Calculated properties

DFT-PBEsol gives K2HgSiTe4 (I-42m, no. 121) (+0.75% strain applied along the [001] axis) a volume of 32.2 Å3/atom.